DFT results

[BEEF-vdW] Y2RhNiAl, (100) film, about 8 Å thick (on the ordered crystal's own axes), with In for the outermost Al: work function Φ = 3.82 eV
[GGA-PBEsol] monoclinic La3NTeSe(010) (P21/m), film thickness 6.3 Å: work function Φ = 2.79 eV